Calculated properties

formula, symmetry, functional, result
La5AsS5, #12, r2SCAN+rVV10, real part of the dielectric constant at a wavelength of 633 nm 4.1; imaginary dielectric function ε2(633 nm) 0.79
SrBi2PdO6, #146, r2SCAN, ΔE_hull 126 meV per atom; atomisation energy per atom 4.10 eV/atom; density 7.86 g/cm3; heat of formation with spin-orbit effects included -1.267 eV/atom
Zr3Cu4Sn6, #139, r2SCAN, Fermi-level DOS projected onto Zr 4d orbitals (per eV per Zr atom) 0.65; Fermi-level DOS projected onto Cu 3d orbitals (per eV per Cu atom) 0.057; Fermi-level DOS projected onto Sn 5s orbitals (per eV per Sn atom) 0.016; Fermi-level DOS projected onto Sn 5p orbitals (per eV per Sn atom) 0.15
BaLa2Rh, #166, r2SCAN, d(log moment)/d(log volume) -0.37; bulk modulus −V(∂P/∂V) 18.9 GPa
CaScAsO, #51, r2SCAN, formation energy from the elements -2.4 eV/atom
Ca2NF, #160, r2SCAN shifted to the HSE06 gap, direct-transition absorption onset at α = 1 × 10⁴ cm⁻¹ 2.90 eV; calculated absorption onset energy minus bandgap 0.05 eV; direct-transition absorption onset at α = 10 × 10⁴ cm⁻¹ 3.60 eV; absorption coefficient at 589 nm from direct transitions 0.00 per μm; limiting efficiency of a 0.5-micrometre-thick solar cell based on the direct absorption spectrum 5.5 %
Cs2Cd(SeO3)2, #166, r2SCAN, selenium electric field gradient (Vzz) -33.6 ×10²¹ V/m²; ηQ(Se) 0.00; oxygen electric field gradient (Vzz) 13.4 ×10²¹ V/m²; ηQ(O) 0.18; modulus of the oxygen nuclear quadrupole coupling e²Qq/h 8.28 MHz; highest NQR transition frequency for O 2.47 MHz
La2PH3, P-3m1, r2SCAN shifted to the HSE06 gap, calculated absorption onset energy minus bandgap 0.49 eV; direct-transition absorption onset at α = 10 × 10⁴ cm⁻¹ 2.27 eV; absorption coefficient at 589 nm from direct transitions 3.4 per μm; limiting efficiency of a 0.5-micrometre-thick solar cell based on the direct absorption spectrum 16.0 %
Li2MoCl6, #148, HSE06, max abs(m) in Mo atomic spheres 1.41 Bohr magnetons
Ba2FeTiO6, #156, r2SCAN+U, Fermi-level DOS projected onto Ba 5d orbitals (per eV per Ba atom) 0.020; Fermi-level DOS projected onto Fe 3d orbitals (per eV per Fe atom) 0.27; Fermi-level DOS projected onto Ti 3d orbitals (per eV per Ti atom) 0.051; Fermi-level DOS projected onto O 2p orbitals (per eV per O atom) 0.21
SrSb, #189, r2SCAN+rVV10, shear modulus 21.0 GPa; Young's modulus of elasticity 52.8 GPa; Poisson ratio (ν) 0.26; density 4.69 g/cm3; bulk modulus −V(∂P/∂V) 35.9 GPa; elastic anisotropy (universal index) 0.12
RbK3Cd2Sn2, #6, r2SCAN, conduction-band density-of-states effective mass 0.81 m_0; effective density of states in the conduction band at 300 K 1.8e+19 cm⁻³; gap to the next-higher conduction band 0.62 eV; mh* 0.90 m_0; mdh* 1.0 m_0; VB effective density of states at 300 K 2.6e+19 cm⁻³
TaNbPd2B2, #38, r2SCAN, average imaginary part of the interband relative permittivity (800–2500 nm) 29
V3Zn3N, #227, r2SCAN, vanadium electric field gradient (Vzz) -2.45 ×10²¹ V/m²; ηQ(V) 0.49; modulus of the vanadium nuclear quadrupole coupling e²Qq/h 3.08 MHz; highest NQR transition frequency for V 0.644 MHz; nitrogen electric field gradient (Vzz) -0.08 ×10²¹ V/m²; ηQ(N) 0.00
K2Sb(SO4)F3, #19, r2SCAN, energy separation between the two highest valence bands 0.00 eV
C12H8CuIN4, #2, r2SCAN+rVV10, energy separation between the two highest valence bands 0.00 eV